Calculated properties

We ran r2SCAN on a learned potential's geometries on one additional O atom incorporated in an amorphous Ru$_{46}$W$_{28}$N$_{26}$ matrix (mean of the per-cell values) (remark: a learned potential made the glass; too high, as those sites weren't relaxed in DFT) and found that its median of E$_{site}$ − E$_{min}$ over the other sites is 2.23 eV.
We ran r2SCAN on a learned potential's geometries on one additional B atom incorporated in an amorphous TiN matrix (mean of the per-cell values) (remark: a learned potential made the glass; too high, as those sites weren't relaxed in DFT) and found that its median of E$_{site}$ − E$_{min}$ over the other sites is 2.42 eV.
When one additional S atom incorporated in an amorphous MoN matrix (mean of the per-cell values) is calculated with r2SCAN on a learned potential's geometries (remark: a learned potential made the glass; too high, as those sites weren't relaxed in DFT), the median of E$_{site}$ − E$_{min}$ over the other sites is 4.02 eV.